crystal; symmetry; theory; remark; ΔHf [eV/atom]
Cs3Ag2Cl3IBr; I-4m2, tetragonal; hybrid DFT (HSE06); -; -1.41
CoRh3Ni4Cu6; Pm; PET-OMat-S (machine-learned potential); -; 0.05
AgInSO; P2/m, monoclinic; DFT (PBEsol); doubtful: the cell's symmetry or starting geometry may have kept it from a lower structure; -0.63
HfTiVSi2Ge; Pmmn, orthorhombic; hybrid DFT (HSE06); -; -0.40
KAuCl2; C2/m; DFT (r2SCAN); -; -1.25
BaRuPtO6; P312, trigonal; r2SCAN+rVV10; doubtful: it includes the strain energy of another functional's geometry; -1.43
CsPbTlCl6; P312, trigonal; TM; doubtful: it includes the strain energy of another functional's geometry; -1.25
In2CoNiSb2; R3m, rhombohedral; vdW-DF-C09; doubtful: it includes the strain energy of another functional's geometry; -0.03